crystal, case, functional, remark, "solute binding energy relative to a substitutional site in bulk CuAl2, negative if bound [eV]"
Mn substituting for Al at the non-ground-state (metastable) Σ5 (310)[001] symmetric tilt boundary in θ-CuAl2, "substituted for Al where the boundary is most open, one solute atom per 0.91 nm² of grain boundary", r²SCAN, not checked against measurements, -0.01